{"formula": "Ga2BPAs2", "sg": "Imm2", "xc": "HSE06", "computed minimum direct energy gap [eV]": 1.353, "hole eff. mass (directional harmonic avg.) [m0]": 0.205}
{"formula": "Ti4FeCo3", "sg": "P4/mmm", "xc": "PBEsol", "net magnetization [Bohr magnetons per atom]": 0.24}